MgNb2O6 (P42/mnm, No. 136); DFT-PBEsol; hole mass (harmonic mean over directions): 1.991 m_e
ordered Cd0.75Zn0.25Te (Cm, No. 8), -3% biaxial strain in the (001) plane; DFT-PBEsol; hole mass (harmonic mean over directions): 0.191 m_e; energy relative to the unstrained cell: 11.73 meV/atom; mean in-plane stress, positive in tension: -1.880 GPa
GaBNP (P-6m2, No. 187), +1% biaxial strain in the (0001) plane; DFT (LDA); hole mass (harmonic mean over directions): 0.220 m_e; energy relative to the unstrained cell: 5.016 meV/atom; mean in-plane stress, positive in tension: 5.608 GPa
ordered Sn0.5Si0.5O2 (Pmma, No. 51), at 6 GPa; DFT-r2SCAN (remark: doubtful); hole mass (harmonic mean over directions): 1.550 m_e
orthorhombic SrSnO3 (Pnma), +2% uniaxial strain along [010], other dimensions held; revPBE+D3(BJ); hole mass (harmonic mean over directions): 2.256 m_e
MoS2, two-dimensional crystal, -1.2% biaxial strain in its plane; non-SCC DFTB+LJ (tight binding); hole mass (harmonic mean over directions): 0.786 m_e; energy relative to the unstrained cell: 5.672 meV/atom; mean in-plane stress, positive in tension: -2.428 N/m
ordered Ge0.25Si0.75O2 (C2/m, No. 12), +2% biaxial strain in the (100) plane; DFT-PBE; hole mass (harmonic mean over directions): 1.337 m_e
GeSiO4 (P2), on the lattice of SnSiO4; DFT-PBEsol; hole mass (harmonic mean over directions): 3.485 m_e
ordered In0.875Al0.125P0.875As0.125 (Pm, No. 6); DFT-PBEsol; hole mass (harmonic mean over directions): 0.140 m_e
BaFCl (P4/nmm, No. 129), on the lattice of PbFCl; GLLB-SC (remark: doubtful); hole mass (harmonic mean over directions): 1.410 m_e
YH2F (P4/mmm, No. 123); DFT-r2SCAN (remark: doubtful); hole mass (harmonic mean over directions): 0.732 m_e
AlB3N4 (P-4m2, No. 115); GFN1-xTB (tight binding) (remark: doubtful); hole mass (harmonic mean over directions): 1.509 m_e
ZnTlGaO4 (R3m, No. 160), at 4.5 GPa; WC (remark: doubtful); hole mass (harmonic mean over directions): 1.880 m_e
ordered PbZr0.5Ti0.5O3 (Pmm2, No. 25); DFT-PBEsol (remark: doubtful: the cell's symmetry or starting geometry may have kept it from a lower structure); hole mass (harmonic mean over directions): 0.516 m_e
ordered ZnS0.5Se0.5 (P3m1, No. 156); AM05; hole mass (harmonic mean over directions): 0.367 m_e
ordered Sn0.5Ge0.5Se0.5Te0.5 (R3m, No. 160), +1% biaxial strain in the (11-20) plane, other dimensions held; DFT-PBE (remark: doubtful); hole mass (harmonic mean over directions): 0.158 m_e
La3Si2N3O4 (Immm, No. 71), +1.5% biaxial strain in the (001) plane; DFT-PBE; hole mass (harmonic mean over directions): 0.972 m_e; energy relative to the unstrained cell: 5.114 meV/atom; mean in-plane stress, positive in tension: 4.362 GPa
ilmenite CdTiO3; DFT-PBEsol (remark: doubtful); hole mass (harmonic mean over directions): 1.430 m_e
LaYAl2O6 (P4/mmm, No. 123); DFT-PBE (remark: doubtful); hole mass (harmonic mean over directions): 0.863 m_e
gamma-CuBr; PBE+U; hole mass (harmonic mean over directions): 0.628 m_e; shear modulus (Hill average): 11.64 GPa; Young's modulus (Hill average): 31.55 GPa; elastic constant C11: 44.92 GPa; elastic constant C12: 32.04 GPa; vs expt.: hole mass = 1.4 m_e, C11 = 43.5 GPa, C12 = 34.9 GPa
ZrSnS2Se2 (P3m1); r2SCAN+D3(BJ); hole mass (harmonic mean over directions): 0.353 m_e
ceria (CeO2) (Fm-3m, No. 225), -1% biaxial strain in the (111) plane; DFT-PBEsol (remark: doubtful); hole mass (harmonic mean over directions): 1.331 m_e
ordered SrZr0.5Ti0.5O3 (I4/m, No. 87), +3% biaxial strain in the (110) plane; DFT-PBEsol (remark: doubtful); hole mass (harmonic mean over directions): 1.815 m_e
ordered Hf0.25Ti0.75O2 (P-42m, No. 111); DFT-PBEsol (remark: doubtful); hole mass (harmonic mean over directions): 1.608 m_e
In2Ga2Al3As7 (I-4m2, No. 119), on the lattice of In2Ga2Al3P7; DFT-PBE; hole mass (harmonic mean over directions): 0.175 m_e
CdSn2O3 (C2/m, No. 12), -2.4% uniaxial strain along [010]; DFT-PBEsol; hole mass (harmonic mean over directions): 1.547 m_e
α-GaPO4 (P3121), +2% biaxial strain in the (0001) plane; DFT-PBE (remark: doubtful); hole mass (harmonic mean over directions): 5.411 m_e
ZnSiN2 (R3m, No. 160), at 15 GPa; DFT (LDA); hole mass (harmonic mean over directions): 0.724 m_e
ordered K0.5Na0.5ZnF3 (Fm-3m, No. 225), +3% uniaxial strain along [001]; LAK (remark: doubtful); hole mass (harmonic mean over directions): 1.149 m_e
AlB7As8 (Imm2); LAK (remark: doubtful); hole mass (harmonic mean over directions): 0.484 m_e
KHgBr3 (R3c, No. 161); DFT-PBE (remark: doubtful); hole mass (harmonic mean over directions): 0.799 m_e
WO3 (P4/nmm), +1.5% biaxial strain in the (001) plane, other dimensions held; DFT-PBEsol (remark: doubtful); hole mass (harmonic mean over directions): 1.698 m_e